Simulation summary

Compound & System & Theory & Remark & Segregation energy from a substitutional site in bulk Ru (negative if bound) [eV] \\
\hline
Zr located at the Σ7 (0001) twist grain boundary of hcp Ru & substituting on the most compressed Ru site, one solute atom per 1.33 nm² & DFT (r2SCAN) & this method missed its lab check & 0.01 \\